With DFT (r2SCAN), we obtain for half-Heusler HfPtGe a reciprocal of the direction-averaged inverse hole effective mass of 0.306 m0.
Calculations on ScAgZrS4 (space group Imma) with r²SCAN+rVV10 yield a reciprocal of the direction-averaged inverse hole effective mass of 0.403 m0.